Calculated properties

As3W2 (space group C2/m, no. 12) by PET-OMat-S (machine-learned potential) -> volume per atom 18 A^3/atom
Na3ZnCl5 (space group I4/mcm) by PBEsol -> volume per atom 22 A^3/atom